Q: What does r2SCAN+U give for TiUKO5 (space group C2/c)?
A: The density-of-states mass of conduction electrons is 4.1 m_e, the 300 K effective density of conduction-band states NC is 2.1e+20 cm^-3, the separation between the lowest conduction band and the next one of the same spin is 0.03 eV, the valence-band density-of-states effective mass is 38 m_e, the valence band effective density of states Nv at 300 K is 6e+21 cm^-3 and the valence-band separation Ev1 − Ev2 within the VBM spin channel is 1.19 eV.

Task: estimate the DFT-r2SCAN result for CoNbP (space group P21/m).
Answer: average QTAIM charge of Nb 1.26 e, average QTAIM charge of Co -0.11 e and average QTAIM charge of P -1.16 e

Task: estimate the DFT-r2SCAN result for Ir2RaO6 (space group P-31m).
Answer: magnitude of the Ir spin magnetic moment with spin-orbit coupling 0.00 μB

Task: estimate the DFT-r2SCAN result for SnCo2LaSb (space group P4/nmm).
Answer: mean Bader basin volume V_Bader of La 21.8 Å^3, mean Bader basin volume V_Bader of Co 15.8 Å^3, mean Bader basin volume V_Bader of Sn 22.0 Å^3 and mean Bader basin volume V_Bader of Sb 24.6 Å^3